Computed values

Crystal, Symmetry, System, Theory, Remark, Result
orthorhombic ordered Hf0.5Zr0.5O2, "Cmmm, no. 65", "N_O, occupying the 4g lattice site, which has 1 hafnium and 2 zirconium nearest neighbours at 2.10 Å on average", r2SCAN meta-GGA, -, "Q_Bader(N), q = +5 0.54 e; Q_Bader(N), q = 0 -1.29 e; Q_Bader(N), q = -1 -1.68 e"
N on C's site in a stack of monoclinic HfO2(001) between Ti3AlC(001) electrodes, -, "2.1 Å inside the electrode from interface 1, at a site bonded to 6 Ti, 7.5×10¹³ per cm²", LAK, one site in one model, net atomic charge of N from Bader analysis -2.09 e